cubic BAs, (110) face, slab thickness = 21.9 Å by PBEsol → average nearest-neighbour interatomic distance 2.053 Å, vertical distance between the film's topmost and bottommost nuclei 20.61 Å, shortest nearest-neighbor distance 1.999 Å